Computed values

KZrPBr<sub>2</sub> [P-6m2] was studied in DFT-PBEsol (remark: without LO-TO splitting), where its highest-frequency Γ mode without LO–TO splitting equals 322 cm-1. Within GFN1-xTB (tight binding), NbMoS<sub>2</sub>Se<sub>2</sub> [P-6m2] (remark: doubtful: it relaxed to a cell whose proportions differ from the given one's by over 8%; without LO-TO splitting) is found to have a highest-frequency Γ mode without LO–TO splitting of 340 cm-1. Within SevenNet-0 (machine-learned potential), MgZrO3 [R3c] is found to have a ΔE<sub>f</sub> of -3.08 eV atom⁻¹. Within DFT (LDA), GeSc2S2Te2 [R3m] is found to have a N(E) within ~0.2 eV of E<sub>F</sub> of 0.775 states/eV per atom.